First-principles data

[r2SCAN] SiP in C2/m, (201) facet: surface energy = 0.8 J/m2
[r2SCAN+rVV10] KSn3RuF3 in Pm-3m: quadrupole splitting of ¹¹⁹Sn = 5.90 mm/s
[r2SCAN] Nb2Ta4C5 in C2/m, (131) facet: surface energy = 1.9 J/m2
[HSE06] SnCdS in Pmn21: theoretical band gap = 0.0 eV
[HSE06] Gd2Po2O7 in Fd-3m: theoretical band gap = 2.4 eV
[r2SCAN+rVV10] Si4BC4P in R3m: theoretical band gap = 0.3 eV
[r2SCAN] Sc3BaTe6 in C2/m: volume = 37 Å³/atom
[r2SCAN+rVV10] AuSr2Te in Cmcm: formation energy = -1.3 eV/atom
[r2SCAN+rVV10] ordered InSb0.5P0.5 in I-42d: density = 5.35 g/cm³, energy above competing phases = 22 meV/atom, cohesive energy = 3.16 eV/atom
[r2SCAN] double perovskite TaScBa2O6 in Fm-3m, (110) facet: surface energy = 1.5 J/m2
[r2SCAN+rVV10] AuCs2 in I4/mmm, (211) facet: surface energy = 0.2 J/m2
[r2SCAN] Pb2GeTa4O13 in P21, (010) facet (remark: may be polar): surface energy = 1.1 J/m2
[PBEsol] SnSc3B in Pm-3m, (310) facet: surface energy = 1.7 J/m2
[Meep, on r2SCAN with the gap of HSE06] ZnMnSe2 in I-42d: wire-grid extinction ratio at 193 nm = 37.9 dB, wire-grid transmittance at 193 nm = 27 %
[an optimally tuned hybrid (PBE-based, with a spin-orbit correction)] ordered Hg0.5Cd0.5Br2 in R-3m: theoretical excess of the least direct gap over the band gap, by the optimally tuned hybrid = 0.00 eV
[r2SCAN, of the electrons alone, at long wavelengths] BeMg4Si10O25 in Cmme: refractive index = 1.492, birefringence = 0.029
[r2SCAN] Ta3Zr8SbO26 in Pnc2, temperature: 300: share of the heat-carrying phonons' scattering that is by four-phonon collisions at 300 K by the Boltzmann equation in r2SCAN = 7.5 %, free path beyond which half of the heat is carried at 300 K by the Boltzmann equation in r2SCAN = 15.7 nm
[r2SCAN] GdLaO3 in Pnma (remark: the magnetic order is undecided): largest atomic moment = 6.84 μB, magnetisation = 0.00 T, lead of parallel spins over the best other order = -1 meV per magnetic atom
[r2SCAN] BaKRb4 in P4/mmm: spin polarisation of the current, negative for the minority spin = 0.00 %, lowest plasma frequency of any direction = 2.73 eV, highest plasma frequency of any direction = 2.92 eV, resistivity times mean free path = 36.1 10⁻¹⁶ Ω m², resistivity times mean free path, along the best axis = 35.5 10⁻¹⁶ Ω m², resistivity times mean free path, along the worst axis = 36.3 10⁻¹⁶ Ω m²
[r2SCAN] Nb3Pt2O7 in Pmma: net magnetic moment = 0.0 μB/atom
[r2SCAN] YGeAsO6 in P-31c: density = 5.45 g/cm³, energy above competing phases = 42 meV/atom, cohesive energy = 5.41 eV/atom
[r2SCAN] B4CN2 in Imma: resistivity at 300 K of a square wire 8 nm wide in r2SCAN = 7.7 μΩ cm
[r2SCAN] Bi3InKP in Pnma: density = 6.59 g/cm³, cohesive energy = 2.52 eV/atom
[r2SCAN] Ni9Li2Si3O16 in Cm: volume = 9 Å³/atom